Calculated properties

When a Pbam PbZrO3(001) (distorted by relaxation)/Fm-3m TiN(100) junction is calculated with r2SCAN+rVV10 (remark: carriers leaked into the film; it rests on a soft mode; an idealized interface; this method failed its lab check), the inverse interface capacitance (electronic and ionic response) is 0.2 m²/F and the relaxed-ion interfacial contribution to the equivalent oxide thickness is 0.1 Å.
We ran r2SCAN+rVV10 on an I41/amd ZrSiO4(110)/Im-3m Nb(110) junction (remark: an idealized interface; this method failed its lab check) and found that its inverse interface capacitance (electronic and ionic response) is -0.3 m²/F and its relaxed-ion interfacial contribution to the equivalent oxide thickness is -0.1 Å.